crystal; space group; case; functional; remark; magnetic moment per atom [μ_B/atom]
ScTiGa2O6; R3; on the lattice of ScAlGa2O6; GGA-PBE; -; 0.10
Ni9Fe2Mn; P4/mmm; -; GGA-PBE; -; 1.19
Cu2NiCo; Imm2; +3% uniaxial strain along [001]; revTPSS; -; 0.53
Ni2La3BaO8; Amm2; -; r²SCAN; -; 0.21
VMoS2Se2; P3m1; -0.75% biaxial strain in the (0001) plane; PBE+D3(BJ); -; 0.13
Co3NiCu; R3m; -0.8% uniaxial strain along [0001]; GGA-PBE; -; 1.09
CrCeAsS; P4/nmm; -; GGA-PBEsol; -; 0.00
MnCdAsCl; R3m; +1% biaxial strain in the (10-10) plane; GGA-PBE; not the ground state; 1.15